Computed values

Crystal	Space group	Case	Method	Remark	Result	experimental value
TiB	P21/m	-	r²SCAN	-	calculated band gap 0.00 eV	TiB (Pnma): band gap 0 eV (a metal, no gap)
trigonal VTiBr6	P-31m	at the lattice parameters of HfVBr6	r²SCAN+D3(BJ)	-	highest zone-centre vibration of the computed cell 306.6 cm⁻¹; largest spin moment on one atom 2.389 μB	-
1T-ZrTe2	P-3m1	+3% uniaxial strain along [11-20], other dimensions held	rVV10	-	lowest optical phonon at the zone centre (negative if imaginary) 95.35 cm⁻¹	-
monoclinic Sn2HfSe6	C2/m	-	r²SCAN+rVV10	-	lowest optical phonon at the zone centre (negative if imaginary) 28.20 cm⁻¹	-
cubic NiSiGe	F-43m	-	optPBE-vdW	without LO-TO splitting	highest zone-center phonon frequency 245 cm-1	-
tetragonal Al2AuAg	P4mm	-	r²SCAN	doubtful: the cell and its end members may not have kept one structure	energy of mixing from AuAl and AgAl in the P4/nmm structure 10.89 meV/atom	-
orthorhombic MoHf3N4	Pmm2	-	rev-vdW-DF2	-	density of states within about 0.2 eV of the Fermi level 0.390 states/eV per atom	-
rhombohedral Al2Ga3N2Sb3	R3m	-	HSE06	-	density of states within about 0.2 eV of the Fermi level 0.156 states/eV per atom	-